r2SCAN meta-GGA predicts that missing O atom with H added, near the boundary of amorphous HfO$_{2}$ on amorphous InGaZnO$_{4}$ (1.9 Å into the amorphous HfO2 from interface 1) (remark: one site in one model; includes a wider rearrangement of the stack; a lower structure may be missing; the passivant doesn't stay bonded at the defect; binding against interstitial H probably comes from the glass's unlike sites, not an attraction; not checked against measurements) has a binding energy (positive if bound) relative to interstitial H 5.6 Å into the amorphous HfO$_{2}$, Fermi level at mid-gap of amorphous InGaZnO$_{4}$ of 0.36 eV.